{"compound": "HfTaSi", "space_group": "Fmmm", "system": "Nb dopant on a Ta site, 12.5% Nb doping", "method": "DFT-PBE", "density of states within about 0.4 eV of the Fermi energy [states/eV per atom]": 0.537}